Computed values

With RPBE//rev-vdW-DF2, we obtain for the reaction HCOOH* → COOH* + H* on Ru(0001) precovered with 3.1 Me-amd per nm² (1.59 nm² cell, Me-amd: N,N'-dimethylacetamidinate) (remark: not checked against measurements) a ΔE_r (each adsorbed species calculated separately) of -0.32 eV.

With PBE0-D3(BJ)/SMD//B3LYP-D4, we obtain for the aqueous cleavage of the Si-O bond of Si(OH)3-OSi(OH)3 (a cluster model of SiO2) by acid hydrolysis with H3O⁺ (6 further explicit waters, etchant at 1 mol/L, associative path) (remark: this method missed its lab check; probably too high, as the hydronium must stay beside the bond) a free energy of the pre-reaction complex with respect to the isolated reactants at 25 °C of 0.8 kJ/mol, a relative Gibbs energy of the intermediate adduct (25 °C, separated reactants taken as zero) of 53.9 kJ/mol, a Gibbs energy change from the separated reactants to transition state 2 (Si–O bond scission accompanied by 2 hydrogen transfers) at 25 °C of 77.0 kJ/mol and a Gibbs energy ΔG of the post-reactive complex relative to the reactants at infinite separation (25 °C) of 20.0 kJ/mol.

With RPBE on r2SCAN geometries, we obtain for Fe migration by the vacancy mechanism in HfC (Fm-3m) (on C's site, paired with a vacancy of C) (remark: not checked against measurements) a vacancy–solute binding energy, positive for attraction of 0.21 eV.

With PBEsol, we obtain for the band of the O-H stretch of weakly hydrogen-bonded OH bonded to Si (the lower in wavenumber of 2 such; 3 modes per cell) at the reacting site before the step O-H* + Hf(OiPr)4 → O-Hf(OiPr)3* + iPrOH on α-cristobalite SiO2(101) surface with 4.9 single silanol groups per nm² (supercell cross-section 1.6 nm²) (remark: not checked against measurements; rough, from few k-points) a sum of the two in-plane components of the infrared intensity per cell of 1600 km/mol.

Calculations on the isolated Mn adatom on Au(111) at an A step (square microfacet) with r2SCAN+rVV10 (remark: this method missed its lab check on barriers) yield a diffusion barrier for hops on the terrace above the step of 0.076 eV, a hopping activation energy along the base of the step of 0.504 eV, a downhill hopping barrier across the step, from the upper edge of 0.339 eV, an Ehrlich–Schwoebel barrier for hopping (step-descent saddle energy minus terrace saddle energy) of 0.256 eV, a downhill exchange barrier at the step, from the upper edge of 0.017 eV and an Ehrlich–Schwoebel barrier for exchange (step-descent saddle energy minus terrace saddle energy) of -0.065 eV.

With ωB97M-V/SMD//B3LYP-D4, we obtain for the third transition state in the aqueous cleavage of the Ge-Ge bond of Ge(OGeH3)3-GeH3 (a cluster model of germanium under its native oxide) by HF2⁻ (3 further explicit waters, etchant at 1 mol/L, associative path; at this point: H transfer) an IAO atomic charge at the Ge centre of 1.80 e and a leaving-germanium IAO charge of -0.15 e.

With binary-encounter-Bethe (BEB) theory on G0W0 levels//ωB97X-D3(BJ), we obtain for gaseous SeOF4 (name: tetrafluorooxoselenium) (remark: not checked against measurements) a σ_ion (total, electron impact, 200 eV) of 8.06 Å², a σ_ion (total, electron impact, 500 eV) of 5.33 Å² and a σ_ion (total, electron impact, 1000 eV) of 3.40 Å².

With HSE06 on r2SCAN geometries, we obtain for an O atom (bonded to 4 In; 3.89 Å from the defect) at an O vacancy holding one H (charge -1; as H on metal; the missing O was bonded to 2 In and 1 Ga; nearest metals In at 1.9 Å, In at 2.0 Å, Ga at 2.8 Å, In at 3.4 Å and In at 3.4 Å) in amorphous In-Ga-O with In:Ga = 2:1 (remark: such values missed their lab check; a learned potential made the glass; it may ionize in a larger cell; metals trap two of the electrons, and in HSE06 such forms are almost never as stable as charge +1; includes a lasting rearrangement of the glass) a ¹⁷O quadrupole coupling constant (C_Q) of -2.04 MHz.